First-principles data

Calculations on akimotoite (MgSiO3) ((11-20) in-plane biaxial strain of +3%) with TASK yield an onset of the high-absorption region (α ≥ 10/μm) of 9.114 eV, a R at 589 nm of 5.431 %, a refractive index n (λ = 589 nm) of 1.608, an extinction coefficient at 589 nm of 0.000, a refractive index n (λ = 193 nm) of 1.711 and an extinction coefficient at 193 nm of 0.000. Experimentally, unstrained MgSiO3 (enstatite (orthorhombic)) has a refractive index of 1.65 (at 589 nm, single value).
With LAK, we obtain for Ba2GeO4 in I4/mmm an onset of the high-absorption region (α ≥ 10/μm) of 4.479 eV, a R at 589 nm of 12.08 %, a refractive index n (λ = 589 nm) of 2.066, an extinction coefficient at 589 nm of 0.000, a refractive index n (λ = 193 nm) of 2.328 and an extinction coefficient at 193 nm of 0.464. Experiment gives Ba2GeO4 (orthorhombic, Pnma) a refractive index of 1.87 (at 589 nm, greatest principal value).
Calculations on C4Se6 in P2_1/c with HSE06+D3(BJ) yield an onset of the high-absorption region (α ≥ 10/μm) of 2.125 eV, a R at 589 nm of 31.75 %, a refractive index n (λ = 589 nm) of 3.528, an extinction coefficient at 589 nm of 0.419, a refractive index n (λ = 193 nm) of 2.118 and an extinction coefficient at 193 nm of 0.991.
With r²SCAN, we obtain for CrCaO4 in Imma an onset of the high-absorption region (α ≥ 10/μm) of 2.928 eV, a R at 589 nm of 17.23 %, a refractive index n (λ = 589 nm) of 2.419, an extinction coefficient at 589 nm of 0.000, a refractive index n (λ = 193 nm) of 2.395 and an extinction coefficient at 193 nm of 1.030.
With mBJ, we obtain for Ge2C3 in C2/m an onset of the high-absorption region (α ≥ 10/μm) of 2.731 eV, a R at 589 nm of 30.84 %, a refractive index n (λ = 589 nm) of 3.495, an extinction coefficient at 589 nm of 0.102, a refractive index n (λ = 193 nm) of 2.988 and an extinction coefficient at 193 nm of 2.451.
Calculations on ordered Zr0.5Ti0.5PdSi in R3m ((11-20) in-plane biaxial strain of +0.8%) with r²SCAN yield an onset of the high-absorption region (α ≥ 10/μm) of 1.637 eV, a R at 589 nm of 56.22 %, a refractive index n (λ = 589 nm) of 5.663, an extinction coefficient at 589 nm of 2.710, a refractive index n (λ = 193 nm) of 1.737 and an extinction coefficient at 193 nm of 2.649.
Calculations on H4NiO2I2 in Pmna (at a pressure of 2.5 GPa) with GW (G0W0@r2SCAN) yield an onset of the high-absorption region (α ≥ 10/μm) of 4.473 eV, a R at 589 nm of 10.93 %, a refractive index n (λ = 589 nm) of 1.988, an extinction coefficient at 589 nm of 0.000 and an extinction coefficient at 193 nm of 0.295.
With rev-vdW-DF2, we obtain for PdGeS3 in C2/m an onset of the high-absorption region (α ≥ 10/μm) of 1.869 eV, a R at 589 nm of 36.92 %, a refractive index n (λ = 589 nm) of 3.885, an extinction coefficient at 589 nm of 0.878, a refractive index n (λ = 193 nm) of 2.043 and an extinction coefficient at 193 nm of 1.870.